Computed values

- NbTaAs2 in Pc, no. 7: r2SCAN mean distance d_avg of the 6 nearest atoms from the As site 2.623 angstrom